Simulation summary

| compound | case | theory | shortest Si–Cl bond length (central atom to ligand) [Å] | longest centre–ligand distance r_max(Si–Cl) [Å] | silicon–nitrogen distance [Å] | chlorine–silicon–chlorine angle [°] | θ_min(Cl–Si–N) [°] | largest chlorine–silicon–nitrogen bond angle [°] |
|---|---|---|---|---|---|---|---|---|
| gaseous SiCl2(NHtBu) | name: (tert-butylamido)dichlorosilicon | ωB97X-D3(BJ) | 2.059 | 2.074 | 1.694 | 108 | 105 | 113 |